Calculated properties

Compound  Space group  Functional  Shear modulus μ [GPa]  Elastic modulus (E) [GPa]
WNi5Cu3  Pmmn, No. 59  r²SCAN  89  235
Li2MgSiTe2Se2  Pc, No. 7  r²SCAN  14  36
Ba2Rh2In  C2/c, No. 15  r²SCAN  19  52
Y8Bi5Ge3Te24  Cm, No. 8  r2SCAN+rVV10  13  35